crystal, space group, method, result
manganous oxide (MnO), "Amm2, No. 38", r2SCAN+U, total magnetic moment per atom 0.0 μ_B/atom
K2LiAlH6, "R-3m, No. 166", DFT (PBE), E_f -0.3 eV atom⁻¹